With DFT-r2SCAN, we obtain for Ba2Au17 (R-3m) (no spin) a calculated energy band gap of 0.00 eV. With DFT-r2SCAN, we obtain for ZrRhSn(11-22) surface (P-62c) (alt. termination) an E_surf of 1.49 J/m2. With DFT-r2SCAN, we obtain for ReCoBe(103) surface (Imma) an E_surf of 3.29 J/m2. Calculations on NaTeF5 (Pnma) with diffusion Monte Carlo on cohesion (with LDA's fixed nodes, against r2SCAN+rVV10) yield a ΔE_coh (DMC − DFT) of -0.20 eV per atom. Calculations on Li2Fe2Si3O10 (P1) with r2SCAN+U yield a site magnetic moment (max.) of 3.92 μ_B, a saturation magnetization of 0.00 T and an energy of the lowest non-ferromagnetic order relative to the ferromagnetic state of -15 meV per magnetic atom. Calculations on Sr5Pt4 (Pnma) with DFT-r2SCAN yield a shear modulus of 21 GPa and a modulus of elasticity of 54 GPa. Calculations on NaBiSe2(10-17) surface (R-3m) with r2SCAN+rVV10 yield an E_surf of 0.47 J/m2. Calculations on Cu2NiSiO5 (C2/m) with r2SCANh yield a mean atomic volume of 11.2 Å3/atom. With DFT-HSE06, we obtain for Cs2CoPd2Se4 (Fmmm) a formation energy of -0.87 eV per atom. With DFT-r2SCAN, we obtain for Cr4Al (I4/m) (no spin) a shear modulus of 132 GPa and a modulus of elasticity of 333 GPa. With r2SCAN+rVV10, we obtain for LaSnBi(130) surface (Cmcm) an E_surf of 0.88 J/m2. With the RPA on formation and cohesion (on r2SCAN's orbitals), we obtain for PtIn6Ga2O8 (Fm-3m) a RPA atomization energy per atom of 4.36 eV per atom. Calculations on Mg2Ni9O13 (Cm) with DFT-r2SCAN yield a formation energy of -1.38 eV per atom. With DFT-r2SCAN, we obtain for HfMnFe4 (F-43m) a mean atomic volume of 13.4 Å3/atom. With DFT-r2SCAN, we obtain for cubic PbZrO3 a net magnetization of 0.00 Bohr magnetons per atom. With RPBE, we obtain for Zr4N3 (C2/m) (compare: mixture) an electronic band gap from the Hammer–Hansen–Nørskov (RPBE) functional of 0.00 eV. With DFT-r2SCAN, we obtain for Hf4AlC3 (P63/mmc) a shear modulus of 144 GPa and a modulus of elasticity of 340 GPa. With DFT-r2SCAN, we obtain for FeSb2(101) surface (Pnnm) an electron work function of 4.66 eV. With the RPA on the bulk modulus (on r2SCAN's orbitals), we obtain for CaNi4B (P6/mmm) a bulk modulus in the random-phase approximation of 142 GPa. With r2SCAN+rVV10, we obtain for LiYAsH (P4/nmm) a formation energy of -1.07 eV per atom. Calculations on Li9NS3 (Pm-3m) with diffusion Monte Carlo on cohesion (with LDA's fixed nodes) yield a cohesive energy E_coh from diffusion quantum Monte Carlo of 3.32 eV per atom. With r2SCAN+rVV10, we obtain for SbAsSe3 (Pnma) a theoretical density of 5.46 g/cm^3, a formation energy with respect to competing phases of 25 meV atom⁻¹ and a cohesive energy of the solid of 2.98 eV per atom. With r2SCAN+rVV10, we obtain for CoSn3 (Cmce) a formation energy of 0.04 eV per atom. With r2SCAN+DMFT on the frontier bands at 600 K, paramagnetic, we obtain for V2SiO5 (Fddd) a calculated paramagnetic-state energy gap from dynamical mean-field theory applied to the frontier bands of 2.2 eV and a long-lived μ_loc (DMFT, frontier bands) of 2 μ_B.